Simulation summary

- C₉H₁₁ClN₂O [#2], at 0.5 GPa: r²SCAN+D3(BJ) (remark: doubtful) hole mass (harmonic mean over directions) 1.738 m_e
- C₈H₅NiS₅ [#4], at 6 GPa: HSE06+D3(BJ) largest spin moment on one atom 0.501 μB
- BaTa₂As₂O₁₁ [#166]: PBEsol elastic constant C33 100.3 GPa, elastic constant C44 40.05 GPa, Poisson's ratio (Hill average) 0.267, longitudinal speed of sound in a polycrystal 5.077 km/s, transverse speed of sound in a polycrystal 2.861 km/s, elastic Debye temperature 379.8 K
- C₂₀F₁₈ [#5]: r²SCAN+D4 formation energy -0.93 eV/atom
- SnGeSi₄ [#164]: LAK (remark: doubtful: it includes the strain energy of another functional's geometry) formation energy 0.14 eV/atom
- SrMoSe₄ [#141]: optB88-vdW computed band gap 0.56 eV
- Au₄InSb₃ [#65]: r²SCAN density of states within about 0.2 eV of the Fermi level 0.449 states/eV per atom
- Hf₂ScN [#194], +3% biaxial strain in the (10-10) plane, other dimensions held: r²SCAN density of states within about 0.2 eV of the Fermi level 0.913 states/eV per atom, mean in-plane stress, positive in tension 8.146 GPa
- MnCo₄MgAl₂ [#47]: r²SCAN+rVV10 (remark: doubtful) magnetic moment 0.51 μB/atom
- Mo₄S₃SeTe₄ [#156]: HSE06 computed band gap 0.00 eV
- PtAg₂Sn₄ [#12]: PET-OMat-S (machine-learned potential) formation energy -0.18 eV/atom
- PdCu4In [F-43m]: HSE06 (remark: doubtful: it includes the strain energy of another functional's geometry) formation energy -0.16 eV/atom
- PbFI, free-standing 2D crystal: LDA (remark: doubtful) hole mass (harmonic mean over directions) 0.439 m_e
- InGa₅AsSb₅ [#156]: r²SCAN (remark: doubtful: the gap is so narrow that the bands may be inverted) hole mass (harmonic mean over directions) 0.048 m_e
- PuCo3C [Pm-3m]: PET-OMat-S (machine-learned potential) bulk modulus 195 GPa
- Rb₃RhH₆ [#225]: mBEEF volume 17.2 Å³/atom
- CaSc₂Pt₃ [#123]: PBEsol elastic constant C33 163.3 GPa, elastic constant C44 46.93 GPa, Poisson's ratio (Hill average) 0.352, longitudinal speed of sound in a polycrystal 3.878 km/s, transverse speed of sound in a polycrystal 1.855 km/s, elastic Debye temperature 235.1 K
- ScSF [#129]: AM05 computed smallest direct gap 0.619 eV
- Mn₂Co₃Si [#194]: PBEsol+SOC density of states within about 0.4 eV of the Fermi level 1.120 states/eV per atom, largest spin moment on one atom 3.311 μB, largest orbital moment on one atom, in size 0.071 μB
- cubic vacancy-ordered double perovskite Rb₂TeI₆: vdW-DF-cx volume 43.1 Å³/atom
- anorpiment (As₂S₃) [#2]: HSE06+D3(BJ) computed band gap 2.67 eV [experimental value: As2S3 (amorphous): optical gap 2.3 eV (absorption edge, glass)]
- PdNi2Zn [P4/mmm]: PBEsol longitudinal speed of sound in a polycrystal 5.292 km/s, transverse speed of sound in a polycrystal 2.582 km/s, elastic Debye temperature 376.3 K
- Pd3PtTe6 [R3m]: LDA density of states within about 0.2 eV of the Fermi level 0.391 states/eV per atom
- AgZn₂GaS₄ [#42]: HSE06 volume 20.8 Å³/atom